HfZrTi2Si8 (space group Cm), +1% biaxial strain in the (001) plane / PET-OMAD-S (machine-learned potential) / strain-induced change in total energy 2.607 meV per atom / mean in-plane stress σ∥ (positive = tensile) 2.789 GPa
Ga1 In1 P1 Sb1 (space group Pmm2), biaxially strained by -0.8% in the (001) plane / PET-OMAD-S+D3(BJ) (machine-learned potential) / strain-induced change in total energy 0.761 meV per atom / mean in-plane stress σ∥ (positive = tensile) -0.597 GPa
zincblende cadmium(II) selenide, -3% axial strain in the [001] direction / vdW-DF-C09 / strain-induced change in total energy 1.448 meV per atom / σ_uniaxial (tensile > 0) -0.566 GPa
Al1 Ga1 In2 O6 (space group P6̄m2), ε_biax = +3.6% in the (0001) plane, all other strains zero / PBEsol / strain-induced change in total energy 35.41 meV per atom / mean in-plane stress σ∥ (positive = tensile) 13.14 GPa
MoCrS4 (space group P-6m2), -1.2% biaxial strain in the (0001) plane / SevenNet-0+D3(BJ) (machine-learned potential) / strain-induced change in total energy 3.790 meV per atom / mean in-plane stress σ∥ (positive = tensile) -3.290 GPa
cubic potassium trifluoromanganate, biaxially strained by -1% in the (001) plane / PET-OMat-S (machine-learned potential) / strain-induced change in total energy 1.236 meV per atom / mean in-plane stress σ∥ (positive = tensile) -1.305 GPa
Mo1 Re1 Se4, 2D form, +3% in-plane biaxial strain / SevenNet-0 (machine-learned potential) / strain-induced change in total energy 16.92 meV per atom / mean in-plane stress (σxx + σyy)/2 (negative in compression) 2.663 N/m
spinel magnesium chromite, -2.4% axial strain in the [111] direction / rigid-ion Morse (force field) (remark: not the ground state) / strain-induced change in total energy 4.442 meV per atom / σ_uniaxial (tensile > 0) -5.511 GPa
Cd1 Mg1 S1 Te1 (space group R3m), biaxially strained by +1% in the (112̄0) plane / CHGNet 0.3.0 (machine-learned potential) / strain-induced change in total energy 0.813 meV per atom / mean in-plane stress σ∥ (positive = tensile) 0.417 GPa
anhydrous lithium hydroxide (space group R3m), uniaxial ε_[0001] = -4.5%, ε⊥ = 0 / PBEsol / strain-induced change in total energy 6.147 meV per atom / σ_uniaxial (tensile > 0) -5.156 GPa
ordered LaCl₁.₅Br₁.₅ (space group Pm), +3.6% shear, axes [010] and [001] / PBE / strain-induced change in total energy 2.565 meV per atom / shearing stress (τ) 0.758 GPa
Ag2GaAlS4 (space group I-4), +1.6% biaxial strain in the (001) plane / PBEsol / strain-induced change in total energy 2.136 meV per atom / mean in-plane stress σ∥ (positive = tensile) 1.018 GPa
Ta3Ru2 (space group P4/mmm), +0.5% biaxial strain in the (100) plane / PET-MAD-S 1.6 (machine-learned potential) / strain-induced change in total energy 0.493 meV per atom / mean in-plane stress σ∥ (positive = tensile) 0.931 GPa
zinc-blende BP (space group F-43m), -3% uniaxial strain along [110] / CHGNet 0.3.0 (machine-learned potential) / strain-induced change in total energy 1.986 meV per atom / σ_uniaxial (tensile > 0) -1.901 GPa
MoS2, sheet, +1.6% uniaxial strain in its plane, at right angles to a shortest lattice vector / PBEsol / strain-induced change in total energy 2.871 meV per atom / 2D uniaxial stress σ (positive in tension) 2.057 N/m
defect chalcopyrite HgGa2Se4 (space group I-4), -1.5% uniaxial strain along [001] / CHGNet 0.3.0+D3(BJ) (machine-learned potential) / strain-induced change in total energy 0.421 meV per atom / σ_uniaxial (tensile > 0) -0.322 GPa
zincblende manganese mononitride, biaxially strained by -1% in the (110) plane / r2SCAN / strain-induced change in total energy 1.575 meV per atom / mean in-plane stress σ∥ (positive = tensile) -2.457 GPa
CuAu-ordered In₀.₅Ga₀.₅Sb (space group P4̄m2), uniaxial ε_[100] = +1.6%, ε⊥ = 0 / PET-OMat-S (machine-learned potential) / strain-induced change in total energy 1.871 meV per atom / σ_uniaxial (tensile > 0) 1.099 GPa
trigonal tellurium (space group P3₁21), -1.5% axial strain in the [11̄00] direction / PBEsol+D4 / strain-induced change in total energy 0.816 meV per atom / σ_uniaxial (tensile > 0) -0.573 GPa
Ba4 Bi1 Sb1 (space group I4mm), biaxially strained by -2% in the (001) plane / AM05 / strain-induced change in total energy 5.497 meV per atom / mean in-plane stress σ∥ (positive = tensile) -1.026 GPa
dibarium silicide (space group Fm3̄m), biaxially strained by -1.5% in the (001) plane / rSCAN / strain-induced change in total energy 3.512 meV per atom / mean in-plane stress σ∥ (positive = tensile) -0.872 GPa
Co1 Ge4 Pt3 (space group Pm), ε_biax = +2.25% in the (001) plane, all other strains zero / SevenNet-l3i5 (machine-learned potential) / strain-induced change in total energy 14.54 meV per atom / mean in-plane stress σ∥ (positive = tensile) 6.103 GPa
Cu1 Ga1 O8 W2 (space group P2), -2.4% axial strain in the [001] direction / r2SCAN+D3(BJ) / strain-induced change in total energy 4.561 meV per atom / σ_uniaxial (tensile > 0) -5.670 GPa
Co1 Ni1 Pt2 (space group P3m1), ε_biax = +3% in the (0001) plane, all other strains zero / PET-OMat-S (machine-learned potential) / strain-induced change in total energy 35.62 meV per atom / mean in-plane stress σ∥ (positive = tensile) 12.87 GPa